| crystal | case | method | remark | transition level above valence band of β-Ga2O3 (+1/0) [eV] | transition level above valence band of β-Ga2O3 (0/-1) [eV] |
|---|---|---|---|---|---|
| N on O's site near the interface of amorphous Al2O3 on β-Ga2O3(-201) | 5.9 Å into the β-Ga2O3 from interface 1 | TASK | one site in one model; the same calculation in HSE06 missed its lab check | 0.53 | 0.97 |